r²SCAN+SOC run on IrCuZnGa (I-4m2, tetragonal) finished: atomic volume = 13.3 Å3/atom
HSE run on ordered Ba0.25Sr0.75Mg (Im-3m, cubic) finished: bulk modulus = 19 GPa
r²SCAN run on GaAl2BP4 (Pmm2, orthorhombic), pressurized to 4.5 GPa finished: lattice constant a = 3.614 angstrom, lattice parameter b = 7.305 angstrom, lattice parameter c = 5.241 angstrom, density ρ = 3.101 g/cm3, mean nearest-neighbour distance = 2.154 angstrom, minimum first-shell distance around P = 1.984 angstrom
optPBE-vdW run on ordered Mg0.5Cd0.5Se0.25S0.75 (P1, triclinic) finished: direction-averaged hole mass mh (harmonic mean) = 0.647 m0, formation energy referenced to the Pc phases of MgCdSe2 and MgCdS2 = 12.88 meV atom⁻¹
GGA-PBEsol run on ζ′-Au5Sn finished: lowest zone-center optical phonon frequency (negative if imaginary) = 41.70 cm⁻¹
GGA-PBEsol run on ScAlSi (I41md, tetragonal) finished: ΔEf = -0.45 eV per atom
r²SCAN run on ordered Cs0.5Rb0.5AuO2 (Amm2, orthorhombic) finished: density ρ = 6.017 g/cm3, mean nearest-neighbour distance = 2.229 angstrom, lattice constant a = 6.046 angstrom, lattice parameter b = 4.957 angstrom, lattice parameter c = 12.46 angstrom, mean Rb–neighbor distance (6 nearest neighbors) = 3.030 angstrom
PET-MAD-S 1.6 (machine-learned potential) run on Sr3NF3 (Pm-3m, cubic) finished: ΔEf = -2.97 eV per atom